Simulation summary

## clean InP(110) surface after uptake of 8.2 N atoms/nm², simulation cell with a 1.47 nm² cross-section parallel to the surface
r2SCAN+rVV10 results
remark: a rebuilt layer, which a real surface needn't reach; this coverage is unstable against its neighbours, or a lower structure was missed
mean length of the intact back bonds to P before the modification (surface In bonded to 1 N of the added atoms): 2.543 Å
mean length of the intact back bonds to P after the modification (surface In bonded to 1 N of the added atoms): 2.554 Å